## amorphous multicomponent oxide with In, Ga and Zn cations in a mole ratio of 4:2:3, Zn atom (bonded to 4 O at 1.91 to 2.02 Å), sample 1, generated by quenching, no defect introduced
r2SCAN with semicore states results
remark: such values missed their lab check; a learned potential made the glass
zinc-67 quadrupolar coupling C_Q: -22.9 MHz

## Ta(CH3CH(CH2)CH3)Cl4* + H* → TaCl4* + CH3CH(CH3)CH3* on the Al-terminated Al3Ta(110) surface
rev-vdW-DF2 results
remark: this method missed its lab check; a lower minimum lies just before the saddle
transition-state energy relative to the separately adsorbed reactants: 0.09 eV

## polar Pca2₁ ZrO2 containing Lu on 6.25% of cation sites together with compensating O-site vacancies on 1.56% of O sites, (001) film, -2% epitaxial strain, one Zr30Lu2O63 SQS supercell
PBEsol results
remark: not checked against measurements
computed band gap (counting any defect levels): 3.31 eV

## bare α-quartz SiO2(0001), closed by siloxane bridges, band of the antisymmetric C-H stretch of CH3 bonded to C (mixed with the C-H stretch of CH2 bonded to C and N; the lower in wavenumber of 2 such; 8 modes per cell) at the reacting site after the step Hf(NEtMe)4 → Hf(NEtMe)3* + NEtMe*, computational cell 1.4 nm² in area
r2SCAN+rVV10 results
remark: such values missed their lab check in r2SCAN+rVV10; the product may have lower forms
lower end of the band's harmonic frequency range: 3074 cm⁻¹
maximum harmonic wavenumber among the band's modes: 3098 cm⁻¹

## silicon, complex formed by interstitial C and interstitial O (C_i–O_i), charge 0, atom: Si with 1 C at 1.76 Å, 1 O at 1.86 Å and 3 Si at 2.31 to 2.54 Å, 1.8 Å from the defect
r2SCAN ΔSCF results
remark: such values missed their lab check; one k-point can split like atoms by about 0.3 eV; the frozen core may make Si's shifts 10 to 20% too large
Si 2p BE shift vs. pristine crystal: 0.90 eV
initial-state contribution to the Si 2p core-level shift relative to the perfect crystal: 0.54 eV
core-hole screening component of the silicon 2p XPS chemical shift vs. the defect-free crystal: 0.36 eV

## gas-phase dissociative ionization e⁻ + Nb(O)Me3 → NbMe3⁺ + O + 2 e⁻
ωB97M-V//ωB97X-D3(BJ) results
remark: not checked against measurements
0 K thermochemical limit for the reaction: 14.36 eV

## polar orthorhombic (Pca21) HfO2 with La on 12.5% of the cation sites, Ge on 6.25% of the cation sites and compensating vacancies on 3.12% of the O sites, stress-free, one quasi-random Hf26La4Ge2O62 cell
r2SCAN+rVV10 results
remark: the polar phase is strongly distorted
effective coordination number of O: 2.9
average bond length lav of O: 2.098 Å

## diamond-cubic Ge [Fd-3m], N on Ge's site next to P on Ge's site, at the measured lattice, charge 0, atom: Ge with 1 N at 1.94 Å and 3 Ge at 2.45 to 2.53 Å, 1.9 Å from the defect
r2SCAN results
ground-state partial charge on germanium from Bader analysis: 0.52 e
Δq_Bader(Ge) relative to the pristine bulk: 0.52 e

## bare TiN(100), reaction Ru(dmbd)(CO)3 → Ru(CO)3* + dmbd* (Ru(dmbd)(CO)3 = tricarbonyl(2,3-dimethylbutadiene)ruthenium) at a full inhibitor layer of ethanol (bound by EtOH → C2H5O* + ½ H2; 6.7 per nm²), less one molecule per cell,, 1.78 nm² cell
rev-vdW-DF2//r2SCAN+rVV10 results
remark: not checked against measurements
ΔE_rxn (separated reactants → adsorbed products): 1.65 eV

## chromium ad-atom on a single freestanding sheet of 2H-phase MoS2
rev-vdW-DF2 results
remark: not checked against measurements
binding energy of the free neutral atom to the sheet (positive if bound): 1.41 eV

## free pair of neutral neon and zinc atoms, state: lowest found, energy reference: free atoms
scalar-relativistic ωB97M-V results
remark: not checked against measurements
E_int at R = 2.8 Å: 0.073 eV
E_int at R = 3 Å: 0.032 eV

## encounter complex of MoCl4 and SiH2 preceding the gas-phase insertion that yields Mo(SiH2Cl)Cl3, triplet state
PBE0-D3(BJ)//ωB97X-D3(BJ) results
remark: not checked against measurements
enthalpy relative to the separated reactants at 298 K: -114.3 kJ/mol

## rearranged form of bare C54-TiSi2(001), after adsorbing 3.8 H per nm², removal of one surface atom as SiH4(g), periodic surface cell, 1.57 nm² in area
RPBE//r2SCAN+rVV10 results
remark: not checked against measurements; an upper bound
ΔE_removal at the most favorable site found, with any ligands drawn from the surface: 0.20 eV

## amorphous multicomponent oxide with In, Ga and Zn cations in a mole ratio of 1:3:2, Zn atom (bonded to 4 O; 2.82 Å from the defect) at interstitial H (charge +1; as a hydroxyl; nearest metals Zn at 2.4 Å, Zn at 2.5 Å, In at 2.6 Å, Ga at 2.6 Å and In at 2.7 Å)
r2SCAN results
remark: such values missed their lab check; a learned potential made the glass
zinc-67 quadrupolar coupling C_Q: 23.0 MHz
EFG asymmetry parameter η: 0.77

## free-standing (01-12)-cut membrane of corundum-structured Al2O3 (R-3c) comprising 8 cationic layers, 2 adsorbed H2O per face per 24 Å² surface unit cell, indices based on a 4.8 × 4.8 × 13.0 Å unit cell
r2SCAN+rVV10 results
remark: not checked against measurements
average bond length d_avg of surface O coordinated to 3 metal atoms: 1.88 Å
average q_Bader of surface O bound to 3 cations: -1.63 e
average bond length d_avg of surface O coordinated to 4 metal atoms: 1.92 Å
average q_Bader of surface O bound to 4 cations: -1.68 e
average M–OH bond length for surface OH coordinated to 1 cation: 1.83 Å
average Bader charge on surface OH species coordinated to 1 metal atom: -0.79 e

## interstitial O in a stack of monoclinic HfO2(010) sandwiched between Mo(110) electrodes, N = 9.4×10¹³ cm⁻², 1.4 Å from the electrode's outermost plane at interface 2
r2SCAN results
remark: one site in one model; not checked against measurements
ΔEf at the gate-electrode Fermi level, O2 molecules as reference: -4.92 eV

## amorphous Si3N4 with 4.3 NH2 and 4.3 NH per nm², reaction Mo(CO)6 → Mo(CO)5* + CO at a full inhibitor layer of 1,2,4-triazole (bound by triazole + NH2* → C2H2N3* + NH3; 3.4 per nm²), 1.16 nm² cell, gas at 10 Pa
transition-state theory on HSE06-D3(BJ)//r2SCAN+rVV10 results
remark: not checked against measurements; its edge-sharing tetrahedra may be unusually reactive; one patch of a glass that a learned potential made; the slab has a lower form; with estimated vibrations
lg(r_net / s⁻¹) per site, competing pathways excluded, T = 150 °C: -14.0
lg(r_net / s⁻¹) per site, competing pathways excluded, T = 250 °C: -11.4
lg(r_net / s⁻¹) per site, competing pathways excluded, T = 350 °C: -9.6

## otherwise adsorbate-free Si0.25Ge0.75(001) 2×1 surface, epitaxially strained to Si (−3.0%), reaction Cl* + H* → HCl(g) (recombinative desorption) at neighbouring atoms of two dimers in one row (Si-Cl and Si-H), slab model with a 2.36 nm² lateral cell
rev-vdW-DF2//r2SCAN+rVV10 results
remark: r2SCAN+rVV10 missed its lab check on barriers; a state with two lone dangling bonds may have a lower, spin-polarized form; one random arrangement of the alloy; the saddle may be that of another motion
reaction barrier: 2.09 eV
reverse activation energy from the adsorbed products: 0.07 eV
overall energy barrier including desorption (largest rise from any state to a later one): 2.36 eV

## Rh2Si [No. 62], (110) face, outer planes as cut: Si/Rh/Rh/Rh at depths of 0.0/0.2/0.6/0.8 Å, axes: 5.5 × 3.9 × 7.4 Å
rev-vdW-DF2 results
remark: not checked against measurements
work function Φ: 4.97 eV

## gallium phosphide, interstitial C (C_i), ground-state configuration along the migration path
r2SCAN results
remark: not checked against measurements
lowest principal value of the force dipole tensor at defect charge q = 0 (positive when it dilates the crystal): -4.9 eV
middle principal value of the elastic dipole tensor Pij at q = 0 (positive = expands the crystal): 5.3 eV
largest eigenvalue of the defect force-dipole tensor at charge 0 (positive when the defect expands the lattice): 15.6 eV

## bare Ru(0001), surface Ru atom (bonded to 9 Ru, and to N of the adsorbate; 0.1 Å above the adsorbate-free surface's top heavy atom) beside intact adsorbed N2, coverage 0.99 per nm²
r2SCAN+rVV10 results
minimum Ru–Ru bond length: 2.67 Å
largest bond length d(Ru–Ru): 2.73 Å
Ru–N bond length to the adsorbate: 1.97 Å

## Si dangling bond, Si_3 backbonds, near the SiO2/Si0.75Ge0.25(001) interface with Si0.75Ge0.25 pseudomorphic to Si, 0.8 Å into the Si0.75Ge0.25 from interface 2, total charge +1, reaction: Si-H + H on an anion → bare Si + H2
HISS results
remark: one path at one site in one model; the H2 is bound to the site; the same calculation in HSE06 missed its lab check
relative TS energy (reference: neutral dangling bond alone + H2 gas + hole at Ev of Si0.75Ge0.25): 0.52 eV
final-state energy EFS measured from the separated neutral dangling bond, gas-phase H2 and hole at the top of the Si0.75Ge0.25 valence band: 0.20 eV

## gas-phase reaction PMe2 → PMe + Me
r2SCAN-D4//PBE0-D3(BJ) results
BDE at 298 K: 269.3 kJ/mol

## gaseous RuOF4, 10 Pa mixed with 100 Pa of N2
PBE0-D3(BJ) results
remark: not checked against measurements
log10 of the equilibrium share of formula units existing as monomer at 100 °C: 0.0
log10 of the equilibrium share of formula units existing as monomer at 200 °C: 0.0
log10 of the equilibrium share of formula units existing as monomer at 300 °C: 0.0
log10 of the equilibrium share of formula units existing as monomer at 400 °C: 0.0

## low-density a-InGaZnO4 model with ρ = 5.53 g·cm⁻³, O atom (neighbours In at 2.13 Å (which has 4 O), In at 2.21 Å (4 O), In at 2.28 Å (5 O), In at 2.29 Å (6 O); 3.08 Å from the defect) at an O vacancy (charge +1; the missing O was bonded to 4 In; nearest metals In at 2.2 Å, In at 2.3 Å, In at 2.5 Å, In at 2.5 Å and Ga at 3.5 Å)
LAK on r2SCAN geometries results
remark: not checked against measurements; a learned potential made the glass; this form is never the stable one in HSE06
Fermi contact coupling A_iso of ¹⁷O: -97.0 MHz
smallest-magnitude principal value of the ¹⁷O hyperfine tensor: -81.0 MHz
intermediate-magnitude ¹⁷O A-tensor principal component: -81.0 MHz
¹⁷O hyperfine coupling Azz (largest-magnitude principal value): -130 MHz

## surface reaction SiO(ads) → O(ads) + Si(ads) on Rh(111)
rev-vdW-DF2 results
remark: this method missed its lab check
activation energy from the adsorbed reactant: 1.03 eV
apparent activation barrier, referenced to the gas-phase reactant: -1.86 eV

## reactant complex for gas-phase abstraction from AlH(CH3)2 by atomic oxygen to give Al(CH3)2 and OH, triplet state
PW6B95-D3(BJ)//ωB97X-D3(BJ) results
remark: not checked against measurements
enthalpy relative to the separated reactants at 298 K: -164.3 kJ/mol

## reaction of H3PO4 with Hf(OH)3–OHf(OH)3 (model compound for HfO2) that cleaves the Hf–O linkage in aqueous solution, plus 3 explicit H2O, etchant conc. 1 M, route beginning with attachment of the incoming group to the metal
r2SCAN-D4/SMD//B3LYP-D4 results
remark: this method missed its lab check; a lower path may exist; the metal has fewer neighbors than in many solids, so may react far more easily than its film; the metal may hold too few waters; ωB97M-V's barriers on metals are below measured ones; forms with a further bridge, which can be much lower, were left out
Gibbs free energy of activation ΔG‡ at 25 °C for the greatest climb from the reactants or any previously reached minimum (whether or not on the path): 51.5 kJ/mol
per-bond log10 TST rate (rate in s⁻¹) for 1 M etchant at T = 25 °C: 3.8

## clean RuAl(110), In atom (bonded to 3 C, and to Al and 2 Ru of the surface) of intact adsorbed InMe3, θ = 1.00 nm⁻²
r2SCAN ΔSCF on r2SCAN+rVV10 geometries results
remark: its lab check passed, but had no case like this; its calibration, in a metal, may not carry over; at best metastable, as a reacted form is lower
EB(In 3d5/2) (EF = 0, calibrated to one experimental line): 443.60 eV

## H-terminated Si0.5Ge0.5(001)-(2×1) apart from the reaction site, pseudomorphically strained to Si (−2.0%), reaction Si2H6(g) → SiH3* + SiH3* (dissociative adsorption) at the two atoms of one dimer (bare Ge and bare Ge), slab model with a 2.36 nm² lateral cell
transition-state theory on HSE06-D3(BJ)//r2SCAN+rVV10 with a ωB97M-V cluster correction results
remark: r2SCAN+rVV10 missed its lab check on barriers; one random arrangement of the alloy
log10 of the gas-surface reaction rate in s⁻¹ per free site at a reactant gas pressure of 1 Torr and 400 °C: 1.8
log10 of the gas-surface reaction rate in s⁻¹ per free site at a reactant gas pressure of 1 Torr and 600 °C: 1.8
log10 of the gas-surface reaction rate in s⁻¹ per free site at a reactant gas pressure of 1 Torr and 800 °C: 1.8
log10 of the gas-surface reaction rate in s⁻¹ per free site at a reactant gas pressure of 1 Torr and 1000 °C: 1.8
lg(k/s⁻¹), adsorbed state → TS, at 400 °C: 8.3
lg(k/s⁻¹), adsorbed state → TS, at 600 °C: 9.1

## molybdenum mononitride [No. 62], Si incorporated on the Mo sublattice (SiMo), element-rich limits at μi = μi(pure element) or where a vacancy formation energy reaches zero, other compounds neglected
RPBE on r2SCAN geometries results
remark: not checked against measurements; the perfect host can distort, which makes this less sure; may not be converged with the cell's size
Si impurity formation energy in the Mo-rich limit, referenced to bulk Si: 1.70 eV
Si impurity formation energy in the N-rich limit, referenced to bulk Si: 1.26 eV

## monoclinic zirconia [No. 14], oxygen divacancy (VO–VO), charge +1, spin 1/2, on the O site with 4 Zr at a mean 2.21 Å and the O site with 3 Zr at a mean 2.09 Å, about C1 symmetry, nucleus: Zr with 6 O at 2.05 to 2.18 Å, 4.14 Å from the atom with the most spin
r2SCAN on HSE06 geometries results
N↑ − N↓ in the atom's Voronoi cell: 0.177 electrons